Simulation summary

r2SCAN+rVV10 gives initially clean monoclinic HfO2(-111) with 0.8 HF per nm² adsorbed (1.31 nm² cell) (remark: a rebuilt layer, which a real surface needn't reach) a Bader charge state (average net charge) of newly added F attached to 2 Hf of -0.78 e and a mean bonded F-Hf interatomic distance, added F attached to 2 Hf of 2.151 Å.
r2SCAN+rVV10 gives HCl/TiO2(110) (rutile, 5.2 molecules nm⁻² adsorbed on the clean surface) (1.15 nm² cell) (remark: a rebuilt layer, which a real surface needn't reach; sensitive to the slab's thickness) a Bader charge state (average net charge) of newly added H attached to 1 O of 0.63 e and a mean bonded H-O interatomic distance, added H attached to 1 O of 0.981 Å.